DFT results

formula & system & method & remark & log10 r (r in s⁻¹ per free site) from the gas phase at 1 Torr, 25 °C & log10 r (r in s⁻¹ per free site) from the gas phase at 1 Torr, 250 °C & log10 r (r in s⁻¹ per free site) from the gas phase at 1 Torr, 600 °C \\
\hline
amorphous SiO2 with 4.1 F/nm² & etch step (*O)SiF3 + Cl(g) → *O• + SiClF3(g) (Cl• breaking the last Si-O back bond, from the Si side; once the site has reacted with 2 HF), Si site with initial d(Si–F) = 1.56, 1.57, 1.57 Å and d(Si–O) = 1.60 Å, 1.45 nm² supercell & transition-state theory on HSE06-D3(BJ)//r2SCAN+rVV10 with a ωB97M-V cluster correction & r2SCAN+rVV10 missed its lab check on barriers; one patch of a glass that a learned potential made; one site of one small amorphous model; semilocal DFT tends to lower or remove radicals' barriers; the products lie above the transition state; the surface is metastable, as it has a lower form; without the halogen atom's spin-orbit coupling & -20.1 & -9.8 & -4.2 \\